Simulation summary

formula	space group	theory	remark	result	lab value
Rh(111) on TiO2(100) (rutile structure)	-	r2SCAN+rVV10	this method failed a lab check: a work of adhesion's change between two substrates	interfacial cleavage energy 0.910 J m-2; work of adhesion (capped at twice the metal surface energy) 0.908 J m-2; wetting angle θ 131 degrees	-
rhombohedral MgAl2Se4(0001)/cubic cadmium telluride (110) heterojunction	-	r2SCAN+rVV10 with HSE06 band edges	-	VBO (MgAl2Se4 − CdTe) 0.0360 eV; CBO (MgAl2Se4 − CdTe) 0.703 eV	-
1T-PdTe2(0001) grown on PbFCl-type lanthanum fluorosulfide (001)	-	r2SCAN+rVV10	this method failed a lab check: work of separation	work of separation (WoS) 0.326 J m-2	-
tetragonal germanium dioxide (110)/cubic cadmium selenide (110) heterojunction	-	r2SCAN+rVV10 with HSE06 band edges	-	VBO (GeO2 − CdSe) -2.13 eV; CBO (GeO2 − CdSe) 0.234 eV	-
CaCu5-type ThIr5(0001) grown on cubic iridium(111)	-	r2SCAN+rVV10	-	work of separation (WoS) 5.52 J m-2; shortest interatomic distance across the interface 2.62 Å; contact potential difference Φ(ThIr5) − Φ(Ir) -0.296 eV	-
cubic Ca3SnO(100)/cubic lanthanum phosphide (100) heterojunction	-	r2SCAN+rVV10 with HSE06 band edges	-	VBO (Ca3SnO − LaP) 1.21 eV; CBO (Ca3SnO − LaP) 1.37 eV	-
fcc gold(100) grown on tetragonal potassium azide (001)	-	r2SCAN+rVV10	-	shortest interatomic distance across the interface 2.50 Å; interface dipole 0.648 eV	-
strontium hafnate (SrHfO3)	#62	r2SCAN meta-GGA	-	ρ 7.64 g/cm3; energy above the convex hull of competing phases -49 meV per atom; cohesive energy 6.99 eV/atom	density 7.6 g/cm³ (orthorhombic perovskite)